Within PET-MAD-S 1.6 (machine-learned potential), Au2Pd8Te in C2/m, #12 (remark: without LO-TO splitting) is found to have a top optical phonon of 179 cm⁻¹.
Within Stillinger-Weber (force field), ordered Cd0.8Hg0.2Te in I-4m2, #119 (remark: without LO-TO splitting) is found to have a top optical phonon of 202 cm⁻¹.
Within SevenNet-0 (machine-learned potential), Co3Ti2Ge in P63/mmc, #194 (remark: without LO-TO splitting) is found to have a top optical phonon of 358 cm⁻¹.
InAg2Au6 in C2/m, #12 was studied in PBEsol (remark: without LO-TO splitting), where its top optical phonon equals 148 cm⁻¹.